First-principles data

PET-OMat-S (machine-learned potential) gives an isolated sheet of Mo4S6TeSe an enthalpy of mixing from the two-dimensional end members Mo2S3Se and Mo2S3Te of the same structure type of -2.973 meV per atom.